Computed values

With HSE06 hybrid DFT, we obtain for substitutional cadmium on the indium site in orthorhombic Au2In (No. 36) (1 in 12) (remark: doubtful) a substitution energy of 0.1 eV.
Calculations on substitutional zirconium on the vanadium site in rhombohedral VFe4AlSi2 (No. 166) (1 in 4) with PET-OMat-S (machine-learned potential) yield a substitution energy of 0.8 eV.